First-principles data

r²SCAN run on diffusion of oxygen in bulk tungsten (remark: this method missed its lab check) finished: migration energy of the O interstitial = 0.17 eV